DFT results

With r2SCAN, we obtain for hexagonal GaCo6MgGe5 (space group #187) a maximum on-site magnetic moment of 1.06 Bohr magnetons, a μ0M of 0.00 T, a magnitude of the spin polarisation P at the Fermi energy of 0.00 % and an energy gain of the FM state over the most stable alternative spin configuration of -46 meV per magnetic atom. Calculations on Li3DyMg4 (space group Im-3m) with r2SCAN (remark: 4f moments left out; the magnetic order is undecided) yield a maximum on-site magnetic moment of 0.56 Bohr magnetons. Calculations on V6CoGa (space group P-4m2) with r2SCAN yield a maximum on-site magnetic moment of 0.30 Bohr magnetons, a μ0M of 0.01 T and a magnitude of the spin polarisation P at the Fermi energy of 4 %. With r2SCAN, we obtain for Fe2Pt3Sn (space group Cmmm) a maximum on-site magnetic moment of 3.19 Bohr magnetons, a μ0M of 0.87 T, a magnitude of the spin polarisation P at the Fermi energy of 35 % and an energy gain of the FM state over the most stable alternative spin configuration of 31 meV per magnetic atom. With r2SCANh, we obtain for Tl3MoNF5 (space group P1) (remark: the magnetic order is undecided) a maximum on-site magnetic moment of 0.45 Bohr magnetons, a μ0M of 0.06 T and an energy gain of the FM state over the most stable alternative spin configuration of 0.0 meV per magnetic atom. Calculations on tetragonal Ga2CuO4 (space group #141) with r2SCAN+U yield a maximum on-site magnetic moment of 0.74 Bohr magnetons, a μ0M of 0.00 T and an energy gain of the FM state over the most stable alternative spin configuration of -4 meV per magnetic atom. Calculations on hexagonal Sc3ZnN2 (space group #194) with r2SCAN yield a maximum on-site magnetic moment of 0.03 Bohr magnetons, a μ0M of 0.02 T and a magnitude of the spin polarisation P at the Fermi energy of 27 %. Calculations on cubic Cr4NiTe4 (space group #215) with r2SCAN yield a maximum on-site magnetic moment of 3.71 Bohr magnetons, a μ0M of 0.94 T, a magnitude of the spin polarisation P at the Fermi energy of 96 % and an energy gain of the FM state over the most stable alternative spin configuration of 62 meV per magnetic atom.